Calculated properties

tetragonal Fe2CoGe (P4/mmm, #123) by r2SCAN (remark: doubtful) => E_form -0.06 eV/atom
Y2Pt3Pd3 (Pmmm), on the lattice of Sc2Pt3Pd3 by r2SCAN => average nearest-neighbor distance 2.809 Å, average Y-site bond length (12 nearest neighbors) 2.816 Å
cubic AuPbSb (F-43m, #216) by PBEsol => mean atomic volume 26.6 A^3/atom
orthorhombic GaAl4As4Sb (Imm2, #44) by r2SCAN => mean atomic volume 24.0 A^3/atom
Hf4Pt3Pd (Pm) by SevenNet-0 (machine-learned potential) => E_form -1.03 eV/atom
rhombohedral SrB2PtO6 (R-3, #148), (0001) biaxial strain, ε = -3.6% by HSE06 => out-of-plane strain normal to (0001) 4.661 %
trigonal Nb5WC3N3 (P3m1, #156), (10-10) biaxial strain, ε = -2.25% by PBEsol => DOS near EF (about ±0.4 eV) 0.366 states/eV per atom, strain-induced change in total energy 25.68 meV/atom, mean in-plane stress (negative in compression) -17.23 GPa
orthorhombic calcium hydride fluoride (Pmmn, #59) by LAK => me* 0.68 m₀